Mg2HfTaN4 (P2/m) | r2SCAN | mean distance from the Hf site to its 6 nearest neighbours: 2.197 Å
Ba1 Hf1 O8 P2 (C2/m) | HSE06 | mean distance from the Hf site to its 6 nearest neighbours: 2.061 Å
Hf1 O8 Si3 (C2/m) | r2SCAN | mean distance from the Hf site to its 6 nearest neighbours: 2.039 Å
Hf4Se7S (Cm) | r²SCAN+rVV10 | mean distance from the Hf site to its 6 nearest neighbours: 2.653 Å